Calculations on SrNi2(PO4)2 (space group P-1) with r2SCAN+U yield a B/G of 1.89, a P-wave velocity VP of 5.92 km/s, a shear sound velocity of 3.30 km/s, a mean sound velocity vm of 3.67 km/s, a θD of 484 K and a minimum phonon thermal conductivity of 1.4 W m-1 K-1.
Calculations on Sr2MgAg3As4 (space group P-4m2) with r2SCAN meta-GGA yield an optical reflectivity R at 450 nm of 37 %, an optical reflectivity R at 550 nm of 36 %, an optical reflectivity R at 633 nm of 30 % and an optical reflectivity R at 650 nm of 28 %.
Calculations on monoclinic Hf2GaAl (space group P21/m) with r2SCAN meta-GGA yield a free-carrier plasma energy without interband screening of 4.86 eV, a smallest eigenvalue of the unscreened plasma frequency tensor of 3.73 eV, a lowest plasmon frequency of 17.08 eV, an αs (opaque sample) of 47 %, a visible light transmission (VLT) through a 10 nm film of 30 % and a width of the hyperbolic region of 0.00 eV.
With r2SCAN meta-GGA, we obtain for tetragonal Ru3RhAl4 (space group I4/mmm) an interband ε2 at 3 eV of 11 and an interband ε2 at 5 eV of 5.4.
Calculations on monoclinic Ca2MnNbO6 (space group P21/m) with r2SCAN+U yield a size of the Nb NMR quadrupolar coupling CQ of 68.3 MHz and a highest Nb NQR frequency of 11.3 MHz.
With r2SCAN meta-GGA, we obtain for orthorhombic TiSi2 (space group Pnma) an interband ε2 at 3 eV of 19 and an interband ε2 at 5 eV of 17.
Calculations on monoclinic NaPb2OsO6 (space group P21/c) with r2SCAN meta-GGA yield a saturation magnetic polarisation Js of 0.085 T and a spin polarisation P(EF) of 97 %.
With r2SCAN meta-GGA, we obtain for BaCuP2O7 (space group P-1) a stiffness matrix element C24 of -4.0 GPa, a stiffness matrix element C25 of 7.0 GPa, a stiffness matrix element C26 of 2.0 GPa, a stiffness matrix element C34 of 4.6 GPa, a stiffness matrix element C35 of -2.0 GPa and a stiffness matrix element C36 of -3.4 GPa.